## ligand exchange [As(OH)<sub>3</sub>] + Cl⁻ + H⁺ ⇌ [AsCl(OH)<sub>2</sub>] + H<sub>2</sub>O in water
PBE0-D3(BJ)/SMD//B3LYP-D4 with no outer waters and a literature proton hydration energy results
remark: not checked against measurements, and ωB97M-V/SMD's mean absolute error on binding constants is 8.1 log units
log K at 25 °C: 5.5

## formation of [Ge(C<sub>2</sub>H<sub>2</sub>O<sub>3</sub>)(OH)<sub>2</sub>(H<sub>2</sub>O)] and H<sub>2</sub>O from [Ge(OH)<sub>4</sub>] and C<sub>2</sub>H<sub>4</sub>O<sub>3</sub> in aqueous solution, ligand, in any protonation state: glycolate
PBE0-D3(BJ)/SMD//B3LYP-D4 with no outer waters results
remark: not checked against measurements, and ωB97M-V/SMD's mean absolute error on binding constants is 8.1 log units
log K at 25 °C: -1.3

## formation of [Sn(NH<sub>2</sub>OH)(OH)<sub>4</sub>(H<sub>2</sub>O)] and H<sub>2</sub>O from [Sn(OH)<sub>4</sub>(H<sub>2</sub>O)<sub>2</sub>] and NH<sub>2</sub>OH in aqueous solution, ligand, in any protonation state: hydroxylamine
r2SCAN-D4/SMD//B3LYP-D4 with no outer waters results
remark: not checked against measurements, and ωB97M-V/SMD's mean absolute error on binding constants is 8.1 log units
log K at 25 °C: 4.0

## the aqueous equilibrium [MoO3(OH)]⁻ + C2H6O2 ⇌ [MoO3(C2H5O2)]⁻ + H2O, ligand, in any protonation state: ethylene glycol
ωB97M-V/SMD//B3LYP-D4 with no outer waters results
remark: not checked against measurements, and ωB97M-V/SMD's mean absolute error on binding constants is 8.1 log units
log K at 25 °C: -1.8
standard Gibbs free energy of reaction at 25 °C: 10.4 kJ mol⁻¹

## formation of [VF<sub>5</sub>(H<sub>2</sub>O)] and H<sub>2</sub>O from [VOF<sub>3</sub>(HF)(H<sub>2</sub>O)] and HF in aqueous solution
ωB97M-V/C-PCM//B3LYP-D4 with no outer waters results
remark: not checked against measurements, and ωB97M-V/SMD's mean absolute error on binding constants is 8.1 log units
log K at 25 °C: -14.8

## formation of [MoO<sub>2</sub>F<sub>4</sub>]²⁻ from [MoO<sub>2</sub>F<sub>3</sub>(OH)]²⁻ and HF in aqueous solution with release of H<sub>2</sub>O
ωB97M-V/SMD//B3LYP-D4 with 12 explicit outer waters results
remark: not checked against measurements, and ωB97M-V/SMD's mean absolute error on binding constants is 1.8 log units
log K at 25 °C: 3.9
standard Gibbs free energy of reaction at 25 °C: -22.2 kJ mol⁻¹

## equilibrium in water between reactants [VO(O<sub>2</sub>)(OH)<sub>2</sub>]⁻ + H<sub>2</sub>O<sub>2</sub> and products [VO(O<sub>2</sub>)<sub>2</sub>(H<sub>2</sub>O)]⁻ + H<sub>2</sub>O, ligand, in any protonation state: peroxide
PBE0-D3(BJ)/SMD//B3LYP-D4 with no outer waters results
remark: not checked against measurements, and ωB97M-V/SMD's mean absolute error on binding constants is 8.1 log units
log K at 25 °C: 4.5

## reaction [VO<sub>2</sub>Cl(OH)]⁻ + Cl⁻ + H⁺ ⇌ [VO<sub>2</sub>Cl<sub>2</sub>]⁻ + H<sub>2</sub>O in aqueous solution
PBE0-D3(BJ)/SMD//B3LYP-D4 with no outer waters and a literature proton hydration energy results
remark: not checked against measurements, and ωB97M-V/SMD's mean absolute error on binding constants is 8.1 log units
log K at 25 °C: 7.8

## the aqueous equilibrium [WO(O2)2(H2O)2] + H2O2 ⇌ [WO(HO2)(H2O2)(O2)(OH)] + H2O, ligand, in any protonation state: peroxide
PBE0-D3(BJ)/SMD//B3LYP-D4 with 12 explicit outer waters results
remark: not checked against measurements, and ωB97M-V/SMD's mean absolute error on binding constants is 1.8 log units
log K at 25 °C: -4.5

## formation of [GeF<sub>3</sub>(OH)<sub>3</sub>]²⁻ from [GeF<sub>2</sub>(OH)<sub>4</sub>]²⁻ and HF in aqueous solution with release of H<sub>2</sub>O
DLPNO-CCSD(T)/CBS//B3LYP-D4 plus ωB97M-V/SMD solvation with no outer waters results
remark: not checked against measurements, and ωB97M-V/SMD's mean absolute error on binding constants is 8.1 log units
log K at 25 °C: 10.2

## the aqueous equilibrium [TeO(OH)2(H2O)] + Cl⁻ + H2O + H⁺ ⇌ [TeCl(OH)3(H2O)2]
DLPNO-CCSD(T)/CBS//B3LYP-D4 plus ωB97M-V/SMD solvation with no outer waters and a literature proton hydration energy results
remark: not checked against measurements, and ωB97M-V/SMD's mean absolute error on binding constants is 8.1 log units
log K at 25 °C: 6.4

## the aqueous equilibrium [TeO(OH)2(H2O)] + HF ⇌ [TeF(OH)3(H2O)]
PBE0-D3(BJ)/SMD//B3LYP-D4 with no outer waters results
remark: not checked against measurements, and ωB97M-V/SMD's mean absolute error on binding constants is 8.1 log units
log K at 25 °C: 6.0

## ligand substitution in aqueous medium ([Ti(OH)<sub>4</sub>(H<sub>2</sub>O)<sub>2</sub>] + H⁺ + HSO<sub>4</sub>⁻ ⇄ [TiO(SO<sub>4</sub>)(H<sub>2</sub>O)<sub>4</sub>] + H<sub>2</sub>O), ligand, in any protonation state: sulfate
r2SCAN-D4/SMD//B3LYP-D4 with no outer waters and a literature proton hydration energy results
remark: not checked against measurements, and ωB97M-V/SMD's mean absolute error on binding constants is 8.1 log units
log K at 25 °C: 6.2

## formation of [NbO(O₂)(OH)(H₂O)₃] and H₂O from [NbO(OH)₃(H₂O)₂] and H₂O₂ in aqueous solution, ligand, in any protonation state: peroxide
ωB97M-V/SMD//B3LYP-D4 with 12 explicit outer waters plus a DLPNO-CCSD(T) correction found without them results
remark: not checked against measurements, and ωB97M-V/SMD's mean absolute error on binding constants is 1.8 log units
log K at 25 °C: 9.9

## ligand exchange [SnCl(OH)<sub>3</sub>(H<sub>2</sub>O)<sub>2</sub>] + Cl⁻ + H⁺ ⇌ [SnCl<sub>2</sub>(OH)<sub>2</sub>(H<sub>2</sub>O)<sub>2</sub>] + H<sub>2</sub>O in water
r2SCAN-D4/SMD//B3LYP-D4 with 12 explicit outer waters results
remark: not checked against measurements, and ωB97M-V/SMD's mean absolute error on binding constants is 1.8 log units
log K at 25 °C: -2.2

## the aqueous equilibrium [HfF5(OH)]²⁻ + HF ⇌ [HfF6]²⁻ + H2O
ωB97M-V/SMD//B3LYP-D4 with no outer waters results
remark: not checked against measurements, and ωB97M-V/SMD's mean absolute error on binding constants is 8.1 log units
log K at 25 °C: 11.5
standard Gibbs free energy of reaction at 25 °C: -65.6 kJ mol⁻¹

## formation of [MoO<sub>2</sub>F<sub>2</sub>(H<sub>2</sub>O)<sub>2</sub>] and H<sub>2</sub>O from [MoO<sub>2</sub>F(OH)(H<sub>2</sub>O)<sub>2</sub>] and HF in aqueous solution
DLPNO-CCSD(T)/CBS//B3LYP-D4 plus ωB97M-V/SMD solvation with no outer waters results
remark: not checked against measurements, and ωB97M-V/SMD's mean absolute error on binding constants is 8.1 log units
log K at 25 °C: 5.5

## [TiO(OH)<sub>4</sub>]2- + C<sub>6</sub>H<sub>8</sub>O<sub>7</sub> = [Ti(C<sub>6</sub>H<sub>5</sub>O<sub>7</sub>)(OH)<sub>3</sub>]2- + 2 H<sub>2</sub>O (aqueous), ligand, in any protonation state: citrate
PBE0-D3(BJ)/SMD//B3LYP-D4 with 12 explicit outer waters results
remark: not checked against measurements, and ωB97M-V/SMD's mean absolute error on binding constants is 1.8 log units
log K at 25 °C: 19.8

## formation of [Sb(C<sub>6</sub>H<sub>6</sub>O<sub>7</sub>)(OH)(H<sub>2</sub>O)] and H<sub>2</sub>O from [Sb(OH)<sub>3</sub>] and C<sub>6</sub>H<sub>8</sub>O<sub>7</sub> in aqueous solution, ligand, in any protonation state: citrate
r2SCAN-D4/SMD//B3LYP-D4 with 12 explicit outer waters results
remark: not checked against measurements, and ωB97M-V/SMD's mean absolute error on binding constants is 1.8 log units
log K at 25 °C: 4.1

## displacement of 3 H<sub>2</sub>O from [Hf(OH)<sub>2</sub>(H<sub>2</sub>O)<sub>6</sub>]²⁺(aq) by C<sub>2</sub>H<sub>4</sub>O<sub>2</sub>(aq) to form [Hf(C<sub>2</sub>H<sub>3</sub>O<sub>2</sub>)(OH)(H<sub>2</sub>O)<sub>4</sub>]²⁺(aq), ligand, in any protonation state: acetate
PBE0-D3(BJ)/SMD//B3LYP-D4 with 12 explicit outer waters results
remark: not checked against measurements, and ωB97M-V/SMD's mean absolute error on binding constants is 1.8 log units
log K at 25 °C: 6.3

## formation of [Ta(NH<sub>2</sub>O)(OH)<sub>4</sub>(H<sub>2</sub>O)] and H<sub>2</sub>O from [TaO(OH)<sub>3</sub>(H<sub>2</sub>O)<sub>2</sub>] and NH<sub>2</sub>OH in aqueous solution, ligand, in any protonation state: hydroxylamine
DLPNO-CCSD(T)/CBS//B3LYP-D4 plus ωB97M-V/SMD solvation with no outer waters results
remark: not checked against measurements, and ωB97M-V/SMD's mean absolute error on binding constants is 8.1 log units
log K at 25 °C: 2.5

## formation of [Sb(C<sub>3</sub>H<sub>2</sub>O<sub>4</sub>)(OH)(H<sub>2</sub>O)] and H<sub>2</sub>O from [Sb(OH)<sub>3</sub>] and C<sub>3</sub>H<sub>4</sub>O<sub>4</sub> in aqueous solution, ligand, in any protonation state: malonate
ωB97M-V/SMD//B3LYP-D4 with no outer waters results
remark: not checked against measurements, and ωB97M-V/SMD's mean absolute error on binding constants is 8.1 log units
log K at 25 °C: 0.3
standard Gibbs free energy of reaction at 25 °C: -1.6 kJ mol⁻¹

## the aqueous equilibrium [Ge(OH)5]⁻ + C3H4O4 ⇌ [Ge(C3H2O4)(OH)3(H2O)]⁻ + H2O, ligand, in any protonation state: malonate
r2SCAN-D4/SMD//B3LYP-D4 with 12 explicit outer waters results
remark: not checked against measurements, and ωB97M-V/SMD's mean absolute error on binding constants is 1.8 log units
log K at 25 °C: 5.9

## the aqueous equilibrium [Hf(OH)4(H2O)2] + CH2O2 ⇌ [Hf(CHO2)(OH)3(H2O)2] + H2O, ligand, in any protonation state: formate
r2SCAN-D4/SMD//B3LYP-D4 with 12 explicit outer waters results
remark: not checked against measurements, and ωB97M-V/SMD's mean absolute error on binding constants is 1.8 log units
log K at 25 °C: 4.9

## the aqueous equilibrium [TeO(HO2)(OH)4]⁻ + H2O2 ⇌ [TeO(HO2)2(OH)3]⁻ + H2O, ligand, in any protonation state: peroxide
r2SCAN-D4/SMD//B3LYP-D4 with 12 explicit outer waters results
remark: not checked against measurements, and ωB97M-V/SMD's mean absolute error on binding constants is 1.8 log units
log K at 25 °C: 2.6

## the aqueous equilibrium [B(OH)4]⁻ + HF ⇌ [BF(OH)3]⁻ + H2O
r2SCAN-D4/SMD//B3LYP-D4 with no outer waters results
remark: not checked against measurements, and ωB97M-V/SMD's mean absolute error on binding constants is 8.1 log units
log K at 25 °C: 10.6

## formation of [MoO<sub>2</sub>(C<sub>6</sub>H<sub>5</sub>O<sub>3</sub>)(OH)(H<sub>2</sub>O)] and H<sub>2</sub>O from [MoO<sub>2</sub>(OH)<sub>2</sub>(H<sub>2</sub>O)] and C<sub>6</sub>H<sub>6</sub>O<sub>3</sub> in aqueous solution, ligand, in any protonation state: maltolate
ωB97M-V/SMD//B3LYP-D4 with 12 explicit outer waters results
remark: not checked against measurements, and ωB97M-V/SMD's mean absolute error on binding constants is 1.8 log units
log K at 25 °C: 8.5
standard Gibbs free energy of reaction at 25 °C: -48.3 kJ mol⁻¹

## ligand substitution in aqueous medium ([Zr(OH)<sub>4</sub>(H<sub>2</sub>O)<sub>2</sub>] + H⁺ + H<sub>2</sub>PO<sub>2</sub>⁻ ⇄ [Zr(H<sub>2</sub>PO<sub>2</sub>)(OH)<sub>3</sub>(H<sub>2</sub>O)<sub>2</sub>] + H<sub>2</sub>O), ligand, in any protonation state: hypophosphite
PBE0-D3(BJ)/SMD//B3LYP-D4 with 12 explicit outer waters results
remark: not checked against measurements, and ωB97M-V/SMD's mean absolute error on binding constants is 1.8 log units
log K at 25 °C: 9.9

## reaction of [Ti(OH)<sub>4</sub>(H<sub>2</sub>O)<sub>2</sub>] with C<sub>3</sub>H<sub>7</sub>NO<sub>2</sub> in water to give [Ti(C<sub>3</sub>H<sub>6</sub>NO<sub>2</sub>)(OH)<sub>3</sub>(H<sub>2</sub>O)] and 2 H<sub>2</sub>O, ligand, in any protonation state: β-alaninate
ωB97M-V/SMD//B3LYP-D4 with 12 explicit outer waters results
remark: not checked against measurements, and ωB97M-V/SMD's mean absolute error on binding constants is 1.8 log units
log K at 25 °C: 4.5
standard Gibbs free energy of reaction at 25 °C: -25.6 kJ mol⁻¹

## the aqueous equilibrium [Si(OH)4] + C6H8O7 ⇌ [Si(C6H6O7)(OH)2(H2O)] + H2O, ligand, in any protonation state: citrate
ωB97M-V/SMD//B3LYP-D4 with 12 explicit outer waters plus a DLPNO-CCSD(T) correction found without them results
remark: not checked against measurements, and ωB97M-V/SMD's mean absolute error on binding constants is 1.8 log units
log K at 25 °C: 0.0

## the aqueous equilibrium [As(OH)3] + C2H4O2 ⇌ [As(C2H3O2)(OH)2] + H2O, ligand, in any protonation state: acetate
ωB97M-V/SMD//B3LYP-D4 with 12 explicit outer waters plus a DLPNO-CCSD(T) correction found without them results
remark: not checked against measurements, and ωB97M-V/SMD's mean absolute error on binding constants is 1.8 log units; a structure keeps a stray imaginary mode
log K at 25 °C: -0.5

## reaction [GeCl<sub>2</sub>(OH)<sub>3</sub>]⁻ + Cl⁻ + H⁺ ⇌ [GeCl<sub>3</sub>(OH)<sub>2</sub>]⁻ + H<sub>2</sub>O in aqueous solution
PBE0-D3(BJ)/SMD//B3LYP-D4 with no outer waters and a literature proton hydration energy results
remark: not checked against measurements, and ωB97M-V/SMD's mean absolute error on binding constants is 8.1 log units
log K at 25 °C: 5.4